First-principles data

At the LAK on r2SCAN geometries level, a Zn atom (neighbours O at 1.92, 2.07, 2.10 and 2.22 Å; H at 1.76 Å; nearest metal In at 2.78 Å; 1.64 Å from the defect) at an O vacancy holding one H (charge -1; as H on metal; the missing O was bonded to 3 In and 1 Zn; nearest metals Zn at 1.6 Å, In at 2.1 Å, In at 2.2 Å, In at 3.6 Å and In at 3.7 Å) in amorphous In-Ga-Zn oxide (In:Ga:Zn = 4:1:1) (remark: such values missed their lab check; a learned potential made the glass; it may ionize in a larger cell; metals trap two of the electrons, and in HSE06 such forms are almost never as stable as charge +1; includes a lasting rearrangement of the glass) shows a quadrupole coupling C_Q of ⁶⁷Zn of 33.1 MHz and a field-gradient asymmetry η of 0.30.
According to DD-PBE0, interstitial hydrogen in low-density amorphous InGaZnO₄ (5.24 g/cm³) (sample #6, 168 atoms) (remark: a learned potential made the glass; the activation energy is too high, to judge by measurements) has a long-range migration barrier from the deepest site (charge +1) of 1.46 eV.